Y₄SiPTeSe [No. 10] | TM | formation energy per atom -1.54 eV/atom
RhTi₇ [No. 71] | PET-OMAD-S (machine-learned potential) | formation energy per atom -0.22 eV/atom
Fe₄Ta₄TiHf₇ [No. 12] | MACE-MPA-0 (machine-learned potential) | formation energy per atom -0.06 eV/atom
Nb₄ScLu₃Si₄ [No. 107] | PET-MAD-S 1.6 (machine-learned potential) | formation energy per atom -0.69 eV/atom
Mg2CdZn2Se5 [Imm2] | HSE | formation energy per atom -1.06 eV/atom
VSc₂O₅ [No. 82] | r²SCAN | formation energy per atom -3.41 eV/atom
V₂NiS₄ [No. 12] | MACE-MPA-0 (machine-learned potential) | formation energy per atom -0.80 eV/atom
CaSrBa₂S₄ [No. 65] | GAM | formation energy per atom -1.77 eV/atom
TaZr₂Se₅Te [No. 8] | r2SCAN+D3(BJ) | formation energy per atom -1.24 eV/atom
CsCNSe [No. 62] | PET-MAD-S 1.6 (machine-learned potential) | formation energy per atom -0.51 eV/atom
Na₂KCsTe₂ [No. 164] | PET-OMat-S (machine-learned potential) | formation energy per atom -1.00 eV/atom
Nb₃MgO₈ [No. 8] | MACE-MPA-0 (machine-learned potential) | formation energy per atom -2.76 eV/atom
L21 InAg₂Y | r²SCAN | formation energy per atom -0.42 eV/atom
Ni₂Co₅Ru₃ [No. 8] | GGA-PBEsol | formation energy per atom 0.11 eV/atom
SnAsSe₃ [No. 186] | rev-vdW-DF2 | formation energy per atom -0.23 eV/atom
Sn₂NiFeNb₂ [No. 122] | GGA-PBEsol | formation energy per atom -0.32 eV/atom
Cu₅Pt [No. 10] | PET-OMAD-S (machine-learned potential) | formation energy per atom -0.07 eV/atom
LaNiCuAl2 [P4/nmm] | SevenNet-0 (machine-learned potential) | formation energy per atom -0.53 eV/atom
ordered SnTe₀.₂₅S₁.₇₅ [No. 156] | LDA (remark: doubtful: it includes the strain energy of another functional's geometry) | formation energy per atom -0.45 eV/atom
In₂Cd₃O₆ [No. 160] | HSE | formation energy per atom -1.26 eV/atom
HfSnPtS2Se4 [Cm] | rev-vdW-DF2 | formation energy per atom -0.73 eV/atom
Cd₂OSe [No. 122] | r2SCAN+D4 | formation energy per atom -0.93 eV/atom
Ti3Pt2NiGe3 [P3m1] | GGA-PBEsol | formation energy per atom -0.83 eV/atom
Lu₄Ag₃LiTe₈ [No. 164] | PET-MAD-S 1.6 (machine-learned potential) | formation energy per atom -1.12 eV/atom